Crystal & Symmetry & System & Theory & E$_{bind}$ (single F interstitial) [eV] & Relaxation volume of one F interstitial [Å³] & Δμ$_{tot}$ of the cell upon incorporation of a single F atom [μB] \\
\hline
YHf$_3$N$_4$ & P6$_3$/mmc & F at an interstitial site & r²SCAN & 2.43 & 11.0 & 0.00 \\